crystal & symmetry & case & method & remark & m_loc(Ni), q = +3, PAW-sphere projection [μ_B] & m_loc(Ni), q = +2, PAW-sphere projection [μ_B] & m_loc(Ni), q = +1, PAW-sphere projection [μ_B] \\
\hline
magnesium aluminate spinel & Fd-3m, cubic & Ni(i) defect & r2SCAN & a lower state may be missing & 0.88 & 1.62 & 0.92 \\